Calculated properties

Calculations on olivine-type LiInGeO4 with r2SCAN yield a density of 5.25 g/cm³, an energy above competing phases of -10 meV/atom and a cohesive energy of 4.72 eV/atom.
Calculations on the (001) surface plane of WGe2 (space group Pnma) with r2SCAN yield a surface energy of 1.9 J/m2.
As measured, LaNbO4 (C2/c) has a bulk modulus of 111 GPa. Calculations on monoclinic LaNbO4 with PBEsol, Reuss's bound at 300 K yield a Reuss bulk modulus at 300 K by PBEsol of 109.0 GPa.
Calculations on Gd3SbO7 (space group Cmcm) with HSE06, on the structure from r²SCAN, of the electrons alone, at long wavelengths yield a birefringence of 0.007 and a refractive index of 1.973.
Calculations on A15 Nb3Te with r²SCAN, for the best-conducting or the mean polarisation (remark: above a zero of ε1 at 0.73 eV that is too damped to count) yield an energy of the lowest plasmon for the best-conducting or the mean polarisation of 20.31 eV.
With r²SCAN+rVV10, we obtain for the (100) surface plane of Fe5Al6 (space group Immm) a surface energy of 1.9 J/m2.
Calculations on rhombohedral Ba2BiSbO6 with Meep, on r²SCAN with the gap of HSE06 yield a wire grid's extinction ratio at 193 nm of 21.8 dB and a wire grid's transmittance at 193 nm of 36 %.
With r2SCAN, we obtain for pyrochlore Bi2Ir2O7 a bulk modulus of 205 GPa.
With r2SCAN, we obtain for β1-Ni3Si a volume of 10 Å³/atom.
With r²SCAN+rVV10, we obtain for PdTeCl2 (space group P-1) a net moment of 0.0 μB/atom.
Calculations on In4AsP3 (space group I-42m) with an optimally tuned hybrid with spin-orbit coupling yield a calculated band gap of 1.0 eV.
Calculations on Ga2GeTe (space group I-42d) with HSE06 yield a calculated least direct gap of 1.03 eV and a calculated band gap with spin-orbit coupling of 0.85 eV.